First-principles data

Crystal & Case & Theory & Remark & Result \\
\hline
substrate-free HfO$_{2}$ film with a thickness of 3 cation layers, cut parallel to the (111) plane of the polar Pca21 crystal & c as polar axis, F⁻ bound to the positive polar surface and F on O sites of the negative one, areal density 1 per 45 Å² each & r2SCAN+rVV10 & not checked against measurements & relative change in interlayer spacing from the bulk value for cation layers 1 and 2 (layer 1 at the positive face of the polarisation) 0.3 %; relative change in interlayer spacing from the bulk value for cation layers 2 and 3 (layer 1 at the positive face of the polarisation) -0.4 % \\
3-cation-layer free-standing (11$\bar{2}$0) slab of hexagonal wurtzite ZnO (P63mc) & no adsorbates & r2SCAN+rVV10 & this method missed its lab check & interlayer relaxation between cation layers 1 and 2 relative to the bulk (numbered from the surface, averaged over both faces) -11.4 % \\
a free-standing (-111) film of 5 cation layers cut from monoclinic (P21/c) ZrO2 & with 1 HCl taken up on each face per 44 Å² cell & r2SCAN+rVV10 & not checked against measurements & interlayer relaxation between cation layers 1 and 2 relative to the bulk (numbered from the surface, averaged over both faces) -0.6 %; interlayer relaxation between cation layers 2 and 3 relative to the bulk (numbered from the surface, averaged over both faces) 0.1 % \\
substrate-free Hf$_{0.5}$Zr$_{0.5}$O$_{2}$ film with a thickness of 5 cation layers, cut parallel to the (111) plane of the polar Pca21 crystal & polar axis: c, cation order: alternating Hf/Zr planes, cell: 1×2 (91 Å²), positive face: 3 F⁻ added per cell, negative face: 3 O replaced with F per cell & r2SCAN+rVV10 & not checked against measurements & relative change in interlayer spacing from the bulk value for cation layers 1 and 2 (layer 1 at the positive face of the polarisation) -1.0 %; relative change in interlayer spacing from the bulk value for cation layers 2 and 3 (layer 1 at the positive face of the polarisation) -1.3 %; relative change in interlayer spacing from the bulk value for cation layers 3 and 4 (layer 1 at the positive face of the polarisation) -0.4 %; relative change in interlayer spacing from the bulk value for cation layers 4 and 5 (layer 1 at the positive face of the polarisation) -0.3 % \\
substrate-free film of 6 cation layers cut parallel to (110) from crystalline TiO$_{2}$ of the α-PbO$_{2}$ structure type (Pbcn) & indexing cell: 4.5 × 5.5 × 4.9 Å, adsorbates: none & r2SCAN+rVV10 & this method missed its lab check & interlayer relaxation between cation layers 1 and 2 relative to the bulk (numbered from the surface, averaged over both faces) -0.7 %; interlayer relaxation between cation layers 2 and 3 relative to the bulk (numbered from the surface, averaged over both faces) -0.7 %; interlayer relaxation between cation layers 3 and 4 relative to the bulk (numbered from the surface, averaged over both faces) -0.5 % \\